MgAl2Se4 [P-42m]
functional: r2SCAN with spin–orbit coupling
Eg (r2SCAN+SOC): 2.71 eV

monoclinic Pb2O(SO4) [C2/m]
functional: r2SCAN with spin–orbit coupling
Eg (r2SCAN+SOC): 3.45 eV

teschemacherite (NH4HCO3)
functional: r2SCAN with spin–orbit coupling
Eg (r2SCAN+SOC): 5.99 eV

orthorhombic Sr2BN2H [Pnma]
functional: r2SCAN with spin–orbit coupling
Eg (r2SCAN+SOC): 3.37 eV